Computed values

Task: estimate the rev-vdW-DF2 result for NbMoS₄ (R3̄m) (2 + 2 superlattice).
Answer: cell volume per atom 18.6 Å³ per atom